DFT results

PBEsol + spin-orbit coupling + Landauer transport gives the fcc Ag/fcc Ir (111) interface (listed from the bottom up, matched at 12:13 surface cells, strained by up to 1.3%, each crystal's close-packed rows turned from the last one's by 16°) (remark: the same calculation in r2SCAN missed its lab check; an idealized interface) an area-normalized resistance of 0.707 fΩ m², a mean electron reflectance for upward incidence from the lower Ag of 25.6 %, a mean reflection coefficient for electrons arriving from the top Ir layer of 64.1 % and a Landauer G/A of 0.6352 ×10¹⁵ S/m².

GGA-PBEsol gives polar orthorhombic (Pca21) Hf0.75Zr0.25O2 with Ga on 6.25% of the cation sites and compensating vacancies on 1.56% of the O sites (stress-free, one quasi-random Hf23Zr7Ga2O63 cell) (remark: not checked against measurements) a unit-cell parameter a of 5.231 angstrom, a b-axis length of 5.014 angstrom and a c-axis lattice constant of 5.047 angstrom.

RPBE predicts that the Σ79 (11 1 6)[11-2] symmetric tilt grain boundary in bcc Mo (remark: not checked against measurements) has a work of separation per unit area of 3.77 J m⁻².

PBE0-D3(BJ)//ωB97X-D3(BJ) gives the gas-phase dissociative electron attachment e⁻ + TiCp(NMe2)3 → Ti(NMe2)3⁻ + Cp (remark: not checked against measurements; a ground state's spin is unsure) a thermodynamic threshold energy at 0 K of 3.19 eV.

LAK on r2SCAN geometries gives an In atom (bonded to 5 O; 3.78 Å from the defect) at interstitial H (charge -1; as H on metal; nearest metals In at 1.9 Å, In at 2.0 Å, Zn at 3.3 Å, Zn at 3.3 Å and Ga at 3.3 Å) in InGaZnO4 with an amorphous structure (remark: such values missed their lab check, which had only other elements; a learned potential made the glass; usually not the lowest form at this charge) a ¹¹⁵In C_Q of -302 MHz.

r2SCAN+rVV10 gives the reaction N-H* + SiH4 → N-SiH3* + H2 on amorphous Si2N2O with 1.7 NH2, 3.4 OH and 3.4 NH per nm² (1.18 nm² cell) (remark: one patch of a glass that a learned potential made; the slab has a lower form) a Bader partial charge on the reacting N atom in the transition-state structure of -1.76 e and a Bader partial charge on the reacting Si atom in the transition-state structure of 2.82 e.

rev-vdW-DF2 predicts that scission of AlClF* into AlF* and Cl* on γ-TiAl(110) terminated by Al (remark: this method missed its lab check) has a forward barrier E_a,fwd, referenced to the adsorbed reactant of 0.46 eV.

r2SCAN+rVV10//rev-vdW-DF2 predicts that SiI3CH2CHCH2 on the Ni/Si-terminated (111) surface of NiSi (remark: the same calculation in rev-vdW-DF2 missed its lab check on binding energies) has a harmonic ΔG_ads at 200 °C, 10 Pa of -0.53 eV, a harmonic ΔG_ads at 300 °C, 10 Pa of -0.20 eV and a harmonic ΔG_ads at 400 °C, 10 Pa of 0.13 eV.

transition-state theory on rev-vdW-DF2//r2SCAN+rVV10 (no better than guessing on published processes) gives the initial uptake of (benzene)(1,3-cyclohexadiene)ruthenium after the inhibitor acetic acid (100 Pa; a layer with a one-molecule gap in each cell wherever it stays) on bare TiN(100) surface relative to an amorphous Si3N4 surface with NH2 and NH densities of 4.3 and 4.3 nm⁻² (precursor at 10 Pa) (remark: this method missed its lab check on sticking probabilities; first steps on ideal surfaces, not a film's selectivity; one patch of a glass that a learned potential made; the limits are for a further step that takes 1 s or no time; the slab has a lower form; this approach missed its lab check on selectivity; uptake on Si3N4 may be too low; uptake on TiN(100) is rough) a lower bound of log10 of the TiN(100)-to-Si3N4 uptake-rate ratio at 150 °C of 10.7, a lower bound of log10 of the TiN(100)-to-Si3N4 uptake-rate ratio at 250 °C of 6.4, a lower bound of log10 of the TiN(100)-to-Si3N4 uptake-rate ratio at 350 °C of 3.4, a log10 of the TiN(100)/Si3N4 uptake rate ratio, upper limit, at 150 °C of 21.5, a log10 of the TiN(100)/Si3N4 uptake rate ratio, upper limit, at 250 °C of 20.2 and a log10 of the TiN(100)/Si3N4 uptake rate ratio, upper limit, at 350 °C of 17.6.

DLPNO-CCSD(T)/CBS//B3LYP-D4 plus ωB97M-V/SMD solvation gives the silicon nitride wet-etch step in which aqueous H3O⁺ breaks the Si-N bond of the model cluster Si(NH2)2F-NHSiH3 by acid hydrolysis (3 further explicit waters, etchant at 1 mol/L, associative path) (remark: this method missed its lab check) a ΔG(TS4) vs. separated reactants (Si-O formation, 25 °C) of -40.4 kJ/mol, a ΔG_IM4 relative to the sum of the isolated reactants (adduct, T = 25 °C) of -49.8 kJ/mol, a Gibbs energy at 25 °C of transition state 5 (3 hydrogen transfers) with respect to the infinitely separated reactants of -20.7 kJ/mol, a Gibbs energy change from the separated reactants to the fifth intermediate (adduct) at 25 °C of -92.5 kJ/mol, a ΔG(isolated reactants → TS6) at 25 °C with the Si-N bond breaking in TS6 of -68.3 kJ/mol and a product-complex free energy at 25 °C, referenced to the free reactants of -101.2 kJ/mol.

RPBE ΔSCF on r2SCAN+rVV10 geometries predicts that a C atom (in C6H5S; bonded to H and 2 C, and to 2 W of the surface) of reacted PhSH (split into C6H5S (on W) and H (on W)) on bare W(110) (coverage 0.88 per nm²) (remark: its lab check passed, but had no case like this; other products may be lower) has a binding energy of the C 1s photoemission line (zero at the Fermi level, calibrated using one measured line) of 284.65 eV.

binary-encounter-Bethe (BEB) theory on Hartree-Fock orbitals with an ωB97M-V threshold predicts that gaseous CF2Cl (name: chlorodifluoromethyl radical) (remark: not checked against measurements) has a Maxwellian electron-impact ionization rate coefficient at T_e = 2 eV of 6.9e-17 m³/s, a Maxwellian electron-impact ionization rate coefficient at T_e = 3 eV of 6.4e-16 m³/s, a Maxwellian electron-impact ionization rate coefficient at T_e = 5 eV of 4.9e-15 m³/s and a Maxwellian electron-impact ionization rate coefficient at T_e = 10 eV of 3.1e-14 m³/s.